Simulation summary

With HSE06, we obtain for an indium vacancy in InP (charge -2, spin 1/2, about C3v symmetry, nucleus: In with 4 P at 2.53 to 2.60 Å, 6.37 Å from the atom with the most spin, mean of 3 alike) a N↑ − N↓ in the atom's Voronoi cell of 0.005 electrons, a Ns↑ − Ns↓ in the atom's PAW sphere of 0.001 electrons and a Np↑ − Np↓ in the atom's PAW sphere of 0.005 electrons.
With RPBE on rescaled rev-vdW-DF2 geometries, we obtain for F substituting for one Si atom at a depth of 2.3 Å in Mo/Si-terminated tetragonal MoSi2(110) (remark: the same calculation in rev-vdW-DF2 missed its lab check on pure metals) a formation energy of substitutional F on the Si site relative to HF(g) − 1/2 H2(g) and Si(s) of 3.79 eV and an energy of the impurity at this site relative to the same kind of site 4.5 Å deep (negative means more stable here) of 0.08 eV.
Calculations on BBr3* → BBr2* + Br* on W(110) with rev-vdW-DF2 (remark: this method missed its lab check; the saddle is mainly another motion than the bond's breaking) yield an Ea from the adsorbed reactant of 0.07 eV and an ETS relative to the gas-phase reactant of -0.73 eV.
Calculations on CH3* + O* → CH2* + OH* on Mo(321) with r²SCAN+rVV10//rev-vdW-DF2 (remark: the same calculation in rev-vdW-DF2 missed its lab check) yield an ETS − EIS, with the reactants adsorbed separately as the initial state of 1.50 eV.
With r²SCAN on r²SCAN+rVV10 geometries, we obtain for a surface Zn atom (bonded to 4 O; 1.1 Å below the adsorbate-free surface's top heavy atom) beside intact adsorbed TiCl4 on am-InGaZnO4 with a surface OH concentration of 6.9 per nm² (adsorbed at an areal density of 0.86/nm²) (remark: one small patch, and a learned potential made the glass; the surface is metastable, as it has a lower form; a bond of the surface opens) a Bader effective charge of zinc in the ground state of 1.32 e and a final-state Bader charge of Zn, including the core-hole charge of 1.92 e.
Calculations on the 180° domain wall on (010) in polar orthorhombic (Pca21) ZrO2 (with the tetragonal pattern kept and the polar layers in register, at -1% biaxial strain across the polar axis) with r²SCAN+rVV10 (remark: not checked against measurements) yield an EDW of 321.9 mJ/m², an areal energy barrier for the whole domain wall to move by one step, oxygen not leaving its cation tetrahedron of 49.8 mJ/m², an electric field at which the rigid-wall migration barrier vanishes at 0 K, with oxygen staying inside its cation tetrahedron of 3.3 MV/cm, a polarization change across the domain wall, O staying in its cation tetrahedron of 114.3 μC/cm2 and an expansion perpendicular to the domain wall of 9 pm.
Calculations on wurtzite AlN alloyed with Ca and Zr at 16.7% and 16.7% of the cation sites, respectively ((0001)-oriented film at -3% biaxial strain, single Al32Ca8Zr8N48 special quasirandom structure) with PBEsol (remark: not checked against measurements) yield a low-frequency dielectric constant for E ⊥ c, clamped cell of 10.91 and a static dielectric tensor component ε33 at fixed strain of 12.69.
With r²SCAN+rVV10, we obtain for HCl-adsorbed AlN(10-10) (surface density 4.3 HCl nm⁻², no preadsorbed species) (A = 0.93 nm² per surface cell) a ⟨q_Bader⟩, added H, CN_N = 1 of 0.41 e and a d(H-N), mean for added H bonded to 1 N of 1.026 angstrom.
Calculations on O on C's site next to a vacancy of C in 4H-SiC (P63mc) (4H polytype, charge +1, spin 1/2, on the hexagonal site of C and the quasi-cubic site of C, about Cs symmetry, nucleus: Si with 3 C at 1.87 to 1.91 Å and 1 Si at 2.62 Å, with the most spin, mean of 2 alike) with PBEsol on HSE06 geometries (remark: the isotropic part lacks core polarization) yield a Fermi-contact hyperfine coupling a for silicon-29 of -194 MHz and a ²⁹Si anisotropic HFCC A_aniso (A∥ = A_iso + 2A_aniso) of -26.0 MHz.
With r²SCAN+rVV10, we obtain for the reaction [C5H13O2Si]* + Ru(tmm)(CO)3 → [C5H13O2Si]Ru(tmm)(CO)2* + CO (Ru(tmm)(CO)3 = tricarbonyl(trimethylenemethane)ruthenium) at a full inhibitor layer of trimethoxy(propyl)silane (bound by Si(nPr)(OMe)3 + H* → SiC5H13O2* + CH4O; 2.0 per nm²), less one molecule per cell, on amorphous TiO2 film surface with an areal OH density of 4.1/nm² (slab cell with a surface area of 1.46 nm²) (remark: one patch of a glass that a learned potential made) an atoms-in-molecules (AIM) charge of the reacting O atom at the transition state of -1.40 e, an atoms-in-molecules (AIM) charge of the reacting Ru atom at the transition state of 0.88 e and an atoms-in-molecules (AIM) charge of the reacting C atom at the transition state of 1.14 e.
With B2GP-PLYP-D3(BJ)//ωB97X-D3(BJ), we obtain for the gas-phase dissociative electron attachment e⁻ + CoFCl → CoF + Cl⁻ (remark: not checked against measurements; a ground state's spin is unsure) a thermodynamic threshold (T = 0 K) of 0.95 eV.
With CCSD(T)//ωB97X-D3(BJ), we obtain for gaseous NiCpH (name: (cyclopentadienyl)hydridonickel) (remark: not checked against measurements) a vertical ionization potential of 8.47 eV, an adiabatic ionisation potential (AIP) for forming the rearranged cation of 7.03 eV, a vertical first electron affinity of 1.22 eV, an adiabatic electron affinity (EA_a) of 1.32 eV and a vertical photodetachment energy of the anion of 1.71 eV.